Calculated properties

KRbNa2ZrTe4 (P2, monoclinic)
functional: SG4
formation enthalpy: -0.8 eV atom⁻¹

Hg2Zn4S5Se (R3m, rhombohedral)
functional: r2SCAN
formation enthalpy: -0.7 eV atom⁻¹

Ga2AlAsSb2 (I-4m2, tetragonal)
functional: LDA
formation enthalpy: 0.0 eV atom⁻¹

HfTiAg (P4/nmm)
functional: HSE06
formation enthalpy: -0.1 eV atom⁻¹